Simulation summary

trigonal ZrMoN2 (No. 164) was studied in DFT-PBE, where its avg. Fermi velocity vF equals 3.339 10⁵ m/s.
Within DFT-PBEsol, hexagonal TiCo (No. 187) is found to have a cell parameter a of 2.821 Å, a mass per unit volume of 6.849 g/cc and a ⟨dNN⟩ of 2.486 Å.
Within DFT (LDA), WMoS4 (P-6m2) (+4.5% biaxial strain in the (0001) plane) is found to have an E(ε) − E(0) of 59.74 meV atom⁻¹ and a mean in-plane normal stress in the tension-positive convention of 11.84 GPa.
CO2 (P3221) was studied in DFT-PBE, where its energy difference ΔE with respect to the P41212 phase equals 93.52 meV atom⁻¹.
Within rev-vdW-DF2, rhombohedral AgLaNCl (No. 160) is found to have a calculated bandgap energy of 1.5 eV.
TiMoN2 (P-6m2) (-1.5% biaxial strain in the (0001) plane) was studied in DFT-PBEsol, where its atomic volume equals 10 A^3/atom.
Within DFT-PBEsol, antiperovskite Co4N (+2.4% [111] uniaxial strain, lateral dimensions fixed) is found to have a ⟨dNN⟩ of 1.998 Å, a min. N–1NN distance of 1.849 Å and a d_max from N to its first coordination shell of 1.849 Å.
monoclinic ordered PdGe0.25Si0.75 (No. 6) (in the unit cell of Ni4GeSi3) was studied in DFT-PBEsol, where its ⟨dNN⟩ equals 2.328 Å and its mean distance between the palladium site and the 10 closest atoms equals 2.490 Å.